Computed values

We ran DFT-HSE06 on interstitial O₂ in amorphous In-Ga-O (In:Ga = 1:5) (void-adjacent site whose q = 0 configuration is triplet O₂ with neither O metal-bound) (remark: a learned potential made the glass; not checked against measurements, and a related check on crystals missed; one site in one model; includes a lasting rearrangement of the glass) and found that its U_eff is 0.36 eV.
We ran transition-state theory on rev-vdW-DF2//r²SCAN+rVV10 on the reaction Si-H* + HfCl4 → Si-Cl* + HfHCl3 on H-terminated Si(100)-(2×1), one H per surface dimer atom (1.18 nm² supercell, gas pressure 10 Pa) (remark: not checked against measurements) and found that its E_a,des of the gaseous product at 250 °C (Arrhenius) is 0.48 eV and its 250 °C desorption rate constant of the gaseous product, as log10(k/s⁻¹) is 12.8.